Computed values

## Sr4Au2Zn [R-3m]
r2SCAN meta-GGA results
average Bader charge of Sr: 1.25 e
average Bader charge of Au: -2.10 e
average Bader charge of Zn: -0.79 e

## BaSr2Ge3S9 [P-1]
r2SCAN+rVV10 results
average Bader charge of Ba: 1.55 e
average Bader charge of Sr: 1.58 e
average Bader charge of Ge: 1.45 e
average Bader charge of S: -1.01 e